Crystal & Space group & Case & Functional & Remark & Result \\
\hline
Mg1 O2 Zn1 & C2/m, No. 12 & +1.5% equibiaxial strain in (001) & GGA-PBEsol & - & mean atomic volume 10 A^3/atom \\
Ge1 O4 Sr2 & Fddd, No. 70 & - & PET-OMAD-S+D3(BJ) (machine-learned potential) & - & mean atomic volume 15 A^3/atom \\
Fe2Pt2Ni3 & Cmmm & +1% uniaxial strain along [100] & GGA-PBEsol & - & electronic density of states near the Fermi level (within about 0.2 eV) 1.135 states/eV per atom; spin polarization near the Fermi level -53.81 %; maximum spin magnetic moment on a single atom 2.630 Bohr magnetons; total energy per atom referenced to zero strain 0.715 meV/atom; stress along the uniaxial loading direction (positive for tension) 2.367 GPa \\
Bi4 La5 Sb1 & I4/m, No. 87 & ε = +2% along [001], all other strain components zero & GGA-PBEsol & - & electronic density of states near the Fermi level (within about 0.2 eV) 0.146 states/eV per atom; total energy per atom referenced to zero strain 5.322 meV/atom; stress along the uniaxial loading direction (positive for tension) 2.374 GPa \\
α-CF4 & C2/c, No. 15 & +1.5% equibiaxial strain in (001) & HSE06+D3 & - & theoretical band gap 11.8 eV \\
Al1 Ta2 W1 & P4/mmm, No. 123 & - & RPA@r2SCAN & - & formation energy per atom -0.1 eV per atom \\
Pt2 S1 Se1 Sn1 Te4 & Cm, No. 8 & under +4.5% shear between [001] and [010] & rVV10 & - & theoretical band gap 0.0 eV \\
C6 Ge5 Si3 & Cm, No. 8 & (001) biaxial strain, ε_∥ = +2%, ε_⊥ = 0 & PET-OMat-S (machine-learned potential) & - & total energy per atom referenced to zero strain 10.97 meV/atom; half-trace of the in-plane stress tensor (compression negative) 6.473 GPa \\
Cu2 S3 Se3 V2 & Pm, No. 6 & uniaxially strained by +0.75% along [001] & r2SCAN+D3(BJ) & - & electronic density of states near the Fermi level (within about 0.2 eV) 0.544 states/eV per atom; total energy per atom referenced to zero strain 0.199 meV/atom; stress along the uniaxial loading direction (positive for tension) 0.551 GPa \\
Mn1 Pd3 Pt4 & I4/mmm, No. 139 & - & r2SCAN+SOC & - & total magnetic moment per atom 0.7 μ_B/atom \\
Co2 Si2 Ta1 & I4/mmm, No. 139 & - & PET-OMat-S (machine-learned potential) & - & C44 90.17 GPa; VRH Poisson's ratio 0.304; polycrystalline longitudinal sound velocity 5.977 km s⁻¹; polycrystalline shear wave velocity 3.173 km s⁻¹; Debye characteristic temperature from elastic data 451.7 K \\
Mn3 Si4 & I4/mmm, No. 139 & spin-restricted & MS-B86bl & - & electronic density of states near the Fermi level (within about 0.4 eV) 0.636 states/eV per atom \\
Mn1 O3 Zr1 & R3c, No. 161 & +0.75% equibiaxial strain in (0001) & r²SCAN & - & unit-cell edge length a 5.433 angstrom; length of lattice vector c 14.35 angstrom; density 5.274 g/cc; average nearest-neighbor distance 2.068 angstrom; d_min(Mn–first shell) 2.113 angstrom; first-shell Mn bond distance (max.) 2.336 angstrom \\
CS2 & P42/mnm & at 4.5 GPa & HSE06+D3 & - & mean atomic volume 20 A^3/atom \\
In4AlP4Sb & Imm2 & - & GGA-PBEsol & - & density 4.694 g/cc; average nearest-neighbor distance 2.533 angstrom; unit-cell edge length a 4.190 angstrom; unit-cell edge length b 4.190 angstrom; length of lattice vector c 29.50 angstrom; average P-site bond length (4 nearest neighbors) 2.521 angstrom \\
Ge3 Y1 & Cmcm, No. 63 & - & HSE12s & - & theoretical band gap 0.0 eV \\
Fe1 Ga1 I6 & Cm, No. 8 & 0.5 GPa & mTASK & - & total magnetic moment per atom 0.6 μ_B/atom \\
NaInP & P-1 & - & optB88-vdW & - & theoretical smallest valence-to-conduction band gap at the same k-point 0.768 eV \\
CuAlTe2 & Pm & - & r2SCAN+D3(BJ) & - & hole conductivity effective mass (directional harmonic mean) 0.349 m_e; G_VRH 10.57 GPa; Hill-averaged Young's modulus 27.72 GPa; VRH Poisson's ratio 0.312 \\
In3 Se1 & Imm2, No. 44 & - & MS1 & - & electronic density of states near the Fermi level (within about 0.2 eV) 0.320 states/eV per atom; Fermi-surface average of v_F 9.059 10⁵ m/s \\
Cd2Hg4Se3S3 & P1 & -1% biaxial strain in the (010) plane & r²SCAN & - & first-shell Se bond distance (max.) 2.682 angstrom; strain along the (010) plane normal 1.093 % \\
Ba2 O5 Pd3 & Cmmm, No. 65 & 5 GPa & r²SCAN & - & unit-cell edge length a 4.057 angstrom; unit-cell edge length b 20.51 angstrom; length of lattice vector c 3.653 angstrom; density 7.364 g/cc; average nearest-neighbor distance 2.156 angstrom; d_min(O–first shell) 2.005 angstrom \\
Ag1 P1 Se1 Te1 & R3m, No. 160 & - & DFT-LDA & doubtful: it includes the strain energy of another functional's geometry & formation energy per atom 0.2 eV per atom \\
Mo1 Ti1 V4 & F-43m, No. 216 & - & r²SCAN & - & mean atomic volume 14 A^3/atom \\